SnCd2SiAs4 (I-4), temperature: 300, mass of: As, mass: 112.4 by Boltzmann equation in r2SCAN, with As's mass set to 112.4 → directionally averaged κL at room temperature from the r2SCAN phonon BTE with one element's mass altered 5.99 W/mK, r2SCAN Boltzmann-transport lattice thermal conductivity κl along the best-conducting direction at room temperature after mass substitution on one element 6.24 W/mK, r2SCAN BTE phonon thermal conductivity κph in the direction of poorest heat conduction at room temperature, with one element assigned a different mass 5.49 W/mK, ratio of κph along the most conductive direction to that along the least conductive at room temperature with one element assigned a different mass (Boltzmann transport, r²SCAN meta-GGA) 1.14, κ_lat (avg., isotopically pure, 300 K, r2SCAN-BTE, mass of one element modified) 6.05 W/mK, mean relative phonon linewidth at room temperature (BTE, r2SCAN, one element's mass changed) 1.04 %
K4BeP2 (potassium beryllium phosphide) (R-3m), (10-17) surface plane by r2SCAN+rVV10 → surface energy 0.4 J m-2
HgSb2 (mercury antimonide) (P-3m1) by Ziman's formula (on r2SCAN's electron-phonon coupling, with PBEsol's spin-orbit correction) → (1/ρ)(dρ/dT) of the phonon-limited resistivity at room temperature in r2SCAN with any SOC correction 0.340 % per K
In2BiTe (indium bismuth telluride) (R-3m) by r2SCAN, with independent particles → imaginary part of the film's refractive index at 248 nm 2.14, optical constant n of the film at a wavelength of 248 nm 1.13
Ga8O18B4 (Cm) by DFT-r2SCAN → maximum directional lattice thermal conductivity at room temperature from the Boltzmann transport equation with r2SCAN 7.35 W/mK
HfTi2N4 (hafnium titanium nitride) (Pnma) by r2SCAN with the gap of HSE06, with independent particles → imaginary part of the film's refractive index at 193 nm 1.84, optical constant n of the film at a wavelength of 193 nm 2.78
SnGe2O6 (C2/c) by DFT-HSE06 → computed direct band gap 4.33 eV
InAlO3 (indium aluminum oxide) (P63/mmc) by DFT-HSE06 → computed direct band gap 4.39 eV, computed band gap with SOC 4.06 eV